First-principles data

CaFeOS (space group Cmc21)
functional: r2SCAN
magnetization M: 0.00 μB/atom

FeI3 (ferric iodide) (space group P63/mcm), with the lattice vectors of RuI3
functional: SCAN
magnetization M: 1.24 μB/atom

TaNi6Ga (space group P4/mmm)
functional: PBEsol
atomic volume: 11.4 Å3/atom

TiBr2Cl (space group Amm2), +0.5% biaxial strain in the (100) plane
functional: r2SCAN+D3(BJ)
energy difference ΔE with respect to the unstrained lattice: -0.073 meV/atom
mean in-plane normal stress in the tension-positive convention: 0.138 GPa